Computed values

Crystal  Symmetry  Functional  Remark  Bulk-to-shear modulus ratio  Longitudinal wave speed c$_L$ [km/s]  Transverse wave speed c$_T$ [km/s]  Mean sound velocity v$_m$ [km/s]  T$_D$ [K]  Minimal lattice thermal conductivity (k$_{min}$) [W/mK]
MgHf2  I4/mmm  r2SCAN meta-GGA  metallic, and in good metals electrons carry most of the heat  1.55  3.79  2.23  2.48  260  0.57
La2MgRh3Ga4  P-4m2  r2SCAN meta-GGA  metallic, and in good metals electrons carry most of the heat  6.19  4.04  1.47  1.67  185  0.53
SrRhPd2B  P4/mmm  r2SCAN meta-GGA  metallic, and in good metals electrons carry most of the heat  3.27  4.66  2.17  2.45  289  0.79
Cu$_3$MoTe$_4$  P$\bar{4}$3m, #215  r²SCAN+rVV10  metallic, and in good metals electrons carry most of the heat  1.66  2.90  1.68  1.86  189  0.40
CaCuScSe$_3$  P2$_1$/m, #11  r2SCAN meta-GGA  -  2.02  4.45  2.43  2.71  288  0.66
Bi$_2$ClEuO$_4$  P4/mmm, #123  r2SCAN meta-GGA  -  1.98  3.91  2.15  2.39  277  0.69
ErRhSi  Pnma, #62  r2SCAN meta-GGA  metallic, and in good metals electrons carry most of the heat  1.98  4.99  2.74  3.05  350  0.86
Ca$_3$Mn(SO$_4$)$_2$(OH)$_6$·3H$_2$O  P6$_3$/mmc, #194  r²SCAN+U  -  1.84  6.17  3.47  3.86  540  1.6